Relaxed structures from a DFT study of vanadium (V, which isn't a vacancy) on Si's site next to interstitial F in SiC (P63mc); 4H polytype, on the hexagonal site of Si

They can include metastable forms, forms that only their symmetry keeps from distorting, and reference structures, such as a clean host or a free molecule. Many lattices were held, and may come from another functional. Learned potentials proposed many of the starting structures, and made any amorphous part.

A supercell with the defect (80 C, 1 F, 79 Si and 1 V atoms, charge -2, net moment 2 μB), relaxed in HSE06:
161
Lattice="-6.1558 10.6622 0 7.6948 -2.6655 -10.0772 -12.3116 -5.3311 0" pbc="T T T"
Si 0.002 -5.333 -10.064
Si -4.621 -2.669 -10.074
Si -1.539 -2.672 -10.073
Si 1.537 -2.666 -10.075
Si -6.164 0.001 -10.069
Si -3.082 -0.001 -10.072
Si 0.001 -0.003 -10.075
Si 6.156 -0.004 -10.075
Si -4.616 2.673 -10.071
Si -1.533 2.665 -10.074
Si 1.547 2.661 -10.075
Si 4.619 2.66 -10.076
Si -3.076 5.333 -10.076
Si 0.008 5.33 -10.074
C -10.942 2.695 -8.283
C -7.522 2.699 -8.278
C -6.162 -5.324 -8.19
C -3.08 -5.241 -8.246
C -7.681 -2.69 -8.187
C -4.625 -2.655 -8.185
C -1.533 -2.652 -8.184
C 1.53 -2.66 -8.186
C 4.577 -2.666 -8.189
C -9.236 -0.163 -8.247
C -6.154 -0.009 -8.184
C -3.076 0 -8.182
C -0.003 -0.005 -8.185
C 3.077 -0.004 -8.188
C 1.529 2.636 -8.187
C -4.574 2.669 -8.182
C -1.527 2.661 -8.185
C -3.075 5.333 -8.187
C -0.003 5.317 -8.189
C -6.142 5.35 -8.182
Si -4.598 -6.239 -7.557
Si -6.155 -3.569 -7.559
Si -0.002 -3.555 -7.557
Si -3.082 -3.537 -7.574
Si -7.707 -0.908 -7.568
Si -4.625 -0.889 -7.56
Si -1.538 -0.889 -7.558
Si 1.539 -0.888 -7.56
Si 4.622 -0.887 -7.561
V -9.234 1.751 -7.568
Si -6.131 1.782 -7.578
Si -3.063 1.778 -7.558
Si 0.003 1.766 -7.559
Si 3.081 1.772 -7.562
Si -7.712 4.429 -7.556
Si -4.619 4.448 -7.558
Si -1.534 4.44 -7.563
Si 1.55 4.419 -7.569
Si -3.093 7.111 -7.56
Si -0.025 7.111 -7.582
F -9.233 3.559 -6.93
C -7.708 -6.217 -5.66
C -9.236 -3.555 -5.664
C -6.164 -3.549 -5.658
C -3.081 -3.546 -5.667
C -10.773 -0.901 -5.661
C -7.699 -0.894 -5.662
C -4.621 -0.889 -5.663
C -1.542 -0.888 -5.662
C 1.536 -0.884 -5.663
C -12.318 1.777 -5.668
C -6.15 1.778 -5.665
C -3.075 1.776 -5.663
C -0.001 1.772 -5.663
C -4.603 4.447 -5.658
C -1.534 4.442 -5.668
C -6.149 7.12 -5.658
C -3.08 7.11 -5.663
C -10.835 4.479 -5.613
C -7.633 4.482 -5.613
C -9.236 1.728 -5.482
Si -12.303 0.005 -5.05
Si -6.179 -5.318 -5.016
Si -7.696 -2.658 -5.044
Si -4.619 -2.667 -5.044
Si -1.541 -2.668 -5.044
Si -9.235 -0.013 -5.004
Si -6.164 0.005 -5.049
Si -3.083 -0.001 -5.046
Si -0.003 -0.001 -5.04
Si 3.074 0.003 -5.04
Si -13.845 2.667 -5.044
Si -10.768 2.665 -5.015
Si -7.699 2.665 -5.017
Si -4.619 2.667 -5.044
Si -1.537 2.668 -5.047
Si 1.539 2.665 -5.04
Si -9.234 5.334 -5.035
Si -6.131 5.346 -5.017
Si -3.068 5.332 -5.045
Si -4.614 8.002 -5.041
C -9.234 -5.329 -3.15
C -7.695 -2.663 -3.155
C -12.308 0.001 -3.154
C -6.159 0.001 -3.152
C -3.084 -0.003 -3.159
C -0.004 -0.003 -3.154
C -13.85 2.667 -3.151
C -4.614 2.667 -3.15
C -1.539 2.669 -3.164
C -3.069 5.331 -3.156
C -7.696 7.994 -3.153
C -4.614 7.995 -3.155
C -10.773 -2.67 -3.149
C -4.618 -2.666 -3.149
C -9.235 -0.027 -3.11
C -10.788 2.671 -3.115
C -7.68 2.671 -3.117
C -12.322 5.337 -3.131
C -9.233 5.335 -3.137
C -6.141 5.337 -3.132
Si -10.775 -4.444 -2.513
Si -7.692 -4.432 -2.518
Si -12.312 -1.775 -2.526
Si -9.23 -1.787 -2.504
Si -6.157 -1.775 -2.521
Si -3.077 -1.778 -2.521
Si -13.845 0.89 -2.521
Si -10.769 0.887 -2.511
Si -7.698 0.887 -2.512
Si -4.62 0.889 -2.523
Si -1.547 0.893 -2.535
Si -15.388 3.553 -2.52
Si -12.317 3.56 -2.503
Si -9.233 3.553 -2.513
Si -6.149 3.558 -2.507
Si -3.074 3.555 -2.523
Si -10.773 6.22 -2.514
Si -7.689 6.218 -2.515
Si -4.606 6.216 -2.52
Si -6.155 8.88 -2.522
C -1.558 0.898 -0.661
C -10.774 -4.444 -0.625
C -12.319 -1.773 -0.639
C -9.224 -1.782 -0.622
C -6.152 -1.774 -0.624
C -13.848 0.889 -0.625
C -10.774 0.886 -0.613
C -7.694 0.887 -0.616
C -4.621 0.889 -0.627
C -15.39 3.546 -0.636
C -12.316 3.559 -0.608
C -9.233 3.554 -0.614
C -6.151 3.551 -0.614
C -3.076 3.552 -0.629
C -13.832 6.235 -0.648
C -10.765 6.222 -0.619
C -7.688 6.217 -0.62
C -4.608 6.2 -0.645
C -9.23 8.885 -0.624
C -6.153 8.874 -0.639
Si -10.774 -2.655 -0.009
Si -3.08 0.004 -0.002
Si -0.029 -0.002 -0.016
Si -4.613 2.664 0.001
Si -15.362 5.332 -0.009
Si -4.615 7.971 -0.001
